First-principles data

cubic Pb3Sr in Pm-3m
functional: DFT (r2SCAN)
shear modulus of elasticity: 22 GPa
Young's modulus E: 55 GPa

monoclinic LaRb3F6 in P21/c
functional: DFT (r2SCAN)
shear modulus of elasticity: 10 GPa
Young's modulus E: 26 GPa